Simulation summary

Compound & Space group & Case & Theory & Result \\
\hline
Ni1 Sc6 Zn5 (010) & Cmmm & 13.9 Å slab & r2SCAN meta-GGA & density of states within about 0.2 eV of the Fermi level 0.651 states/eV per atom \\
Fe1 Ni2 & I4/mmm & - & r2SCAN+rVV10 & density of states within about 0.2 eV of the Fermi level 0.626 states/eV per atom; mean Fermi velocity 4.708 10⁵ m/s; spin polarisation near the Fermi level -52.01 %; largest spin moment on one atom 2.908 μB \\
Co7 Ga3 (010) & C2/m & 6.0 Å slab & GGA-PBEsol & density of states within about 0.2 eV of the Fermi level 1.163 states/eV per atom; spin polarisation near the Fermi level -64.06 %; largest spin moment on one atom 1.843 μB \\
Co1 Fe2 Mn1 Ni2 (110) & P4mm & 3.5 Å slab & HSE06 hybrid DFT & density of states within about 0.2 eV of the Fermi level 0.216 states/eV per atom; spin polarisation near the Fermi level 35.15 %; largest spin moment on one atom 4.174 μB \\
Ca & - & (0001) film, about 13 Å thick, with Cd for the outermost Ca & GGA-PBEsol & density of states within about 0.2 eV of the Fermi level 0.982 states/eV per atom \\
Cu1 In1 Rh1 Zr1 & - & (110) slab, thickness ~9 Å, Au replacing the outermost Cu atoms & r2SCAN meta-GGA & density of states within about 0.2 eV of the Fermi level 0.651 states/eV per atom \\
CaAu4Ag2 & I4/mmm & (101) surface, 8.5 Å film & r2SCAN+SOC & density of states within about 0.2 eV of the Fermi level 0.293 states/eV per atom \\
Ag1 In5 La6 (100) & Cmmm & 8.2 Å slab & vdW-DF & density of states within about 0.2 eV of the Fermi level 1.392 states/eV per atom \\